DFT results

According to DFT (PBEsol), a sheet of CrSiTe3 has a highest spin moment of any atom of 2.807 μ_B. At the DFT (r2SCAN) level, the (11-20) surface plane of delafossite CuInO2 (5.0 Å thick) shows an electron affinity of 4.0 eV. According to PW91, v_Cd⁰ in MgCd2ZnS2O2 (Amm2, orthorhombic) (32 atoms per supercell) has a net spin magnetic moment per cell of 2 μ_B and a highest spin moment of any atom of 0.355 μ_B. At the DFT (PBEsol) level, the (0001) surface plane of PaPt3 (P63/mmc, hexagonal) (7.5 Å thick) shows a density of states within about 0.2 eV of the Fermi energy of 0.970 states/eV per atom.